Simulation summary

- an interstitial O2 molecule in amorphous InGaZnO4 of low density (5.53 g/cm³), at a site beside a void where it rests at charge 0 as a triplet O2 molecule, with O bonded to no metal, and O bonded to no metal: r²SCAN (remark: a learned potential made the glass; not checked against measurements, and a related check on crystals missed; one site in one model) (0/-) thermodynamic transition level below the conduction band edge 0.29 eV